{"compound": "Al4BiP2Sb", "space_group": "Pmm2", "method": "PET-OMAD-S (machine-learned potential)", "Hill-averaged shear modulus G_H [GPa]": 29.56, "VRH Young's modulus [GPa]": 76.45}
{"compound": "gallium phosphide GaP", "space_group": "R-3m", "lab value": "GaP (F-43m): shear modulus 56.5 GPa, Young's modulus 140 GPa", "method": "GFN1-xTB (tight binding)", "Hill-averaged shear modulus G_H [GPa]": 33.24, "VRH Young's modulus [GPa]": 84.10, "elastic constant C11 [GPa]": 94.95, "elastic constant C12 [GPa]": 33.43, "elastic constant C13 [GPa]": 35.02, "elastic constant C33 [GPa]": 151.8}
{"compound": "rock-salt ClK", "lab value": "shear modulus 9.3 GPa, Young's modulus 24 GPa (single crystal, 298 K, forged), C11 40.7 GPa (cubic, 298 K), C12 6.98 GPa (NaCl structure), C44 6.2 GPa (rock-salt, single crystal, 293 K), Poisson's ratio 0.27 (sylvite, isotropic polycrystal average)", "method": "SevenNet-0 (machine-learned potential)", "Hill-averaged shear modulus G_H [GPa]": 6.63, "VRH Young's modulus [GPa]": 17.05, "elastic constant C11 [GPa]": 32.33, "elastic constant C12 [GPa]": 3.66, "elastic constant C44 [GPa]": 3.73, "Voigt-Reuss-Hill Poisson ratio ν_VRH": 0.285}
{"compound": "Al3As2P", "space_group": "P3m1", "method": "GFN1-xTB (tight binding)", "Hill-averaged shear modulus G_H [GPa]": 31.06, "VRH Young's modulus [GPa]": 80.93, "elastic constant C11 [GPa]": 117.8, "elastic constant C12 [GPa]": 47.94, "elastic constant C13 [GPa]": 39.49, "elastic constant C33 [GPa]": 126.0}
{"compound": "InGa4P5", "space_group": "I-4m2", "method": "GFN1-xTB (tight binding)", "Hill-averaged shear modulus G_H [GPa]": 37.65, "VRH Young's modulus [GPa]": 96.11, "elastic constant C11 [GPa]": 128.0, "elastic constant C12 [GPa]": 31.39, "elastic constant C13 [GPa]": 54.63, "elastic constant C33 [GPa]": 107.5}
{"compound": "intermetallic Fe2Co7Ni", "space_group": "P3m1", "method": "MEAM (force field)", "Hill-averaged shear modulus G_H [GPa]": 83.04, "VRH Young's modulus [GPa]": 219.3, "elastic constant C11 [GPa]": 312.7, "elastic constant C12 [GPa]": 149.9, "elastic constant C13 [GPa]": 137.6, "elastic constant C33 [GPa]": 361.6}
{"compound": "Ge3Si2C", "space_group": "P3m1", "method": "PET-OMat-S (machine-learned potential)", "Hill-averaged shear modulus G_H [GPa]": 52.21, "VRH Young's modulus [GPa]": 129.2, "elastic constant C11 [GPa]": 147.1, "elastic constant C12 [GPa]": 46.25, "elastic constant C13 [GPa]": 40.99, "elastic constant C33 [GPa]": 189.6}
{"compound": "B2Ge2Mg", "space_group": "Pnnm", "method": "MACE-MPA-0 (machine-learned potential)", "Hill-averaged shear modulus G_H [GPa]": 41.14, "VRH Young's modulus [GPa]": 106.8, "Voigt-Reuss-Hill Poisson ratio ν_VRH": 0.298, "polycrystalline P-wave velocity [km/s]": 5.781, "transverse sound velocity v_t of the polycrystalline aggregate [km/s]": 3.100, "Debye temperature from elastic wave velocities [K]": 419.5}
{"compound": "Br10K3ORe2", "space_group": "I4/mmm", "method": "MACE-MPA-0 (machine-learned potential)", "Hill-averaged shear modulus G_H [GPa]": 5.80, "VRH Young's modulus [GPa]": 15.27, "elastic constant C11 [GPa]": 21.47, "elastic constant C12 [GPa]": 8.97, "elastic constant C13 [GPa]": 11.30, "elastic constant C33 [GPa]": 19.38}
{"compound": "B2 PdZn", "space_group": "Pm-3m", "method": "PET-MAD-S 1.6 (machine-learned potential)", "Hill-averaged shear modulus G_H [GPa]": 26.23, "VRH Young's modulus [GPa]": 73.82, "elastic constant C11 [GPa]": 134.5, "elastic constant C12 [GPa]": 131.7, "elastic constant C44 [GPa]": 80.72, "Voigt-Reuss-Hill Poisson ratio ν_VRH": 0.407}
{"compound": "zirconium platinum germanide ZrPtGe", "space_group": "F-43m", "method": "PET-MAD-S 1.6+D3(BJ) (machine-learned potential)", "Hill-averaged shear modulus G_H [GPa]": 54.80, "VRH Young's modulus [GPa]": 146.6, "elastic constant C11 [GPa]": 203.5, "elastic constant C12 [GPa]": 123.2, "elastic constant C44 [GPa]": 67.53, "Voigt-Reuss-Hill Poisson ratio ν_VRH": 0.337}
{"compound": "GaBPSb", "space_group": "Pmm2", "method": "PET-OMAD-S (machine-learned potential)", "remark": "doubtful: it relaxed to a cell whose proportions differ from the given one's by over 8%", "Hill-averaged shear modulus G_H [GPa]": 34.47, "VRH Young's modulus [GPa]": 91.41}
{"compound": "h-ScN", "space_group": "P63/mmc", "method": "LDA", "Hill-averaged shear modulus G_H [GPa]": 73.51, "VRH Young's modulus [GPa]": 194.4, "Voigt-Reuss-Hill Poisson ratio ν_VRH": 0.322, "polycrystalline P-wave velocity [km/s]": 8.572, "transverse sound velocity v_t of the polycrystalline aggregate [km/s]": 4.390}
{"compound": "rock-salt InN", "space_group": "Fm-3m", "system": "on the lattice of ScN", "method": "PBEsol", "Hill-averaged shear modulus G_H [GPa]": 145.1, "VRH Young's modulus [GPa]": 374.9, "elastic constant C11 [GPa]": 508.8, "elastic constant C12 [GPa]": 196.3, "elastic constant C44 [GPa]": 138.0}
{"compound": "Bi2TiCrO8", "space_group": "I-4", "method": "PET-MAD-S 1.6 (machine-learned potential)", "Hill-averaged shear modulus G_H [GPa]": 42.05, "VRH Young's modulus [GPa]": 113.3, "Voigt-Reuss-Hill Poisson ratio ν_VRH": 0.347, "polycrystalline P-wave velocity [km/s]": 5.068, "transverse sound velocity v_t of the polycrystalline aggregate [km/s]": 2.452, "Debye temperature from elastic wave velocities [K]": 350.9}
{"compound": "CN2PbTi2", "space_group": "P3m1", "method": "MACE-MPA-0 (machine-learned potential)", "Hill-averaged shear modulus G_H [GPa]": 18.33, "VRH Young's modulus [GPa]": 52.29, "elastic constant C11 [GPa]": 229.8, "elastic constant C12 [GPa]": 135.1, "elastic constant C13 [GPa]": 55.64, "elastic constant C33 [GPa]": 156.7}